Calculated properties

DFT-LDA run on V3Al in P4/mmm finished: density of states within about 0.4 eV of the Fermi energy = 0.840 states/eV per atom
PET-MAD-S 1.6 (machine-learned potential) run on monoclinic cesium rubidium sulfide Cs₃Rb₅S₄ in No. 6 finished: volume = 37.5 Å^3/atom
r2SCAN+rVV10 run on trigonal sodium indium selenide NaInSe₂ in No. 164, -2% biaxial strain parallel to (0001) finished: energy difference ΔE with respect to the unstrained lattice = 7.485 meV/atom, mean in-plane normal stress in the tension-positive convention = -2.604 GPa
r2SCAN meta-GGA run on triclinic silver lead fluoride AgPbF₆ in No. 2 (remark: doubtful: it relaxed to a cell whose proportions differ from the given one's by over 8%) finished: volume = 15.5 Å^3/atom